PBEsol run on w-GaN:Lu with Lu at 8.33% of cation sites, fully relaxed, single Ga44Lu4N48 SQS (remark: the same calculation in HSE06 missed its lab check) finished: computed bandgap (counting any defect levels) = 1.95 eV